Computed values

Compound; Space group; Functional; N(E_F) [per eV per atom]
SSbY3; Pnma, orthorhombic; r2SCAN+rVV10; 0.41
TiV5; Cmmm, orthorhombic; r2SCAN; 1.33
Ge6Mn7Y4; Im-3m, cubic; r2SCAN; 0.52
CaLaGa2; Amm2; r2SCAN; 0.69
Pd6Ge2Sb; P-62m; r2SCAN; 0.17
YRuP; P-62m; r2SCAN; 0.27
GeNiSiZr2; C2/m, monoclinic; r2SCAN; 0.64
Ba6Cl2Se3Te; C2/m, monoclinic; r2SCAN+rVV10; 0.33